At the optB88-vdW//rev-vdW-DF2 level, the surface reaction N$_{2}$H$_{4}$(ads) → 2 NH$_{2}$(ads) on Ir(211) with 1.6 preadsorbed Cp ligands per nm² (1.82 nm² cell) (remark: the same calculation in rev-vdW-DF2 missed its lab check on clean surfaces' barriers; any barrier to entering the layer is left out) shows an apparent activation barrier, referenced to the gas-phase reactant of -1.41 eV.
According to r2SCAN+rVV10//rev-vdW-DF2, the elementary step CH$_{3}$OH* → CH$_{2}$OH* + H* on EtCp-covered Rh(211) (1.7 EtCp nm⁻²) (1.78 nm² cell) (remark: the same calculation in rev-vdW-DF2 missed its lab check on clean surfaces' barriers; any barrier to entering the layer is left out; the slab's lower magnetic state isn't used) has an apparent activation barrier, referenced to the gas-phase reactant of -0.41 eV.
At the r2SCAN+rVV10//rev-vdW-DF2 level, the surface reaction (CH₃)₂NNH₂_ads → N(CH₃)₂_ads + NH₂_ads on Ru(0001) with a Cl precoverage of 5.9 × 10¹⁴ atoms/cm² (slab area 1.02 × 10⁻¹⁴ cm² per cell) (remark: the same calculation in rev-vdW-DF2 missed its lab check on clean surfaces' barriers; any barrier to entering the layer is left out) shows an apparent activation barrier, referenced to the gas-phase reactant of -0.96 eV.
According to rev-vdW-DF2, the reaction CH3CH(CH3)OH* → CH3CH(CH2)OH* + H* on Mo(110) precovered with 2.3 (Cp) per nm² (1.75 nm² cell) (remark: this method missed its lab check on clean surfaces' barriers; any barrier to entering the layer is left out) has an apparent activation barrier, referenced to the gas-phase reactant of -0.07 eV.